Computed values

compound	space group	method	bulk modulus [GPa]
La4O	Pm-3m	PET-OMAD-S (machine-learned potential)	66
Sc₂HfN₃	#139	HSE06 hybrid DFT	242
Hf₂SnSSe₅	#156	rVV10	35
SrIrNi	Imma	DFT (PBEsol)	127